DFT results

Formula	Symmetry	System	Method	Heat of formation [eV atom⁻¹]	experiment
BaCr2O4	Pmmn, no. 59	-	DFT (r2SCAN)	-2.65	-
Ag16Al7Ga8HgTe32	I-4, no. 82	-	r2SCAN+rVV10	-0.32	-
AlB8F32Ga7	I-42m, no. 121	-	DFT (r2SCAN)	-2.59	-
CoTeY4	P2_1/m, no. 11	-	r2SCAN+rVV10	-0.54	-
AlTi4	Imma, no. 74	-	DFT-PBEsol	-0.16	-
magnesium monoxide	-	-	r2SCANh	-2.99	formation enthalpy = -601.7 kJ/mol, or -3.118 eV/atom (NaCl type, 298 K)
Cr3GaMg2S8	R-3m, no. 166	-	r2SCAN+rVV10	-1.19	-
HoInGe2O7	C2	-	hybrid DFT (HSE06)	-2.21	-
Li2SiOS2	Cmc21	-	hybrid DFT (HSE06)	-1.67	-
Ga2Li6Zn	R-3m, no. 166	-	DFT (r2SCAN)	-0.24	-
potassium orthotungstate	Pnma, no. 62	-	r2SCAN+rVV10	-2.37	K2WO4 (monoclinic, C2/m): formation enthalpy = -1580 kJ/mol, or -2.339 eV/atom
molybdenum monophosphide	P-6m2, no. 187	-	DFT (r2SCAN)	-0.71	-
AlLa3O	Pm-3m, no. 221	-	r2SCAN+rVV10	-1.49	-
As2MnRu	Pmc2_1, no. 26	-	DFT (r2SCAN)	-0.35	-
Ge7IrTe16	I-4	-	r2SCAN+rVV10	0.02	-
MgZr4C3	P63/mmc	-	DFT (r2SCAN)	-0.79	-
palladium thiophosphate	P-3m1, no. 164	-	HSE06+D3	-0.38	-
Al2Co3O12Si3	Ia-3d, no. 230	-	r2SCAN+U	-2.64	-
baddeleyite (zirconium(IV) oxide)	-	-	PBE0	-3.62	formation enthalpy = -263.1 kcal/mol (monoclinic, 298 K)
AsCa2LaO6	Cmc2_1, no. 36	spin polarization neglected	DFT (r2SCAN)	-2.88	-
BaCuBr3	P21/c	-	r2SCAN+rVV10	-1.65	-
LiMo2O8Tm	P2/c, no. 13	spin polarization neglected	DFT (r2SCAN)	-2.62	-
Al2Ti3	R-3m, no. 166	-	DFT (r2SCAN)	-0.35	-
S2TeZn3	Cmc2_1, no. 36	-	hybrid DFT (HSE06)	-0.82	-